Computed values

r²SCAN+rVV10 run on C18H13AuFP [P-1] finished: principal component of the electric field gradient at the gold site = -82.0 ×10²¹ V/m², η_Q(Au) = 0.18, Au quadrupolar coupling constant C_Q (absolute value) = 1085 MHz, position of the highest-frequency peak in the gold NQR spectrum = 545 MHz
HSE06+SOC run on SrYAgSe3 [Cmcm] finished: intrinsic Seebeck coefficient at 900 K with DOS scattering = -319 μV/K